Simulation summary

## B4N2O3 (C2/c)
r2SCAN+rVV10 results
formation energy: -2.0 eV/atom

## Ga2O9Pd3 (C2/m)
r2SCAN results
formation energy: -1.0 eV/atom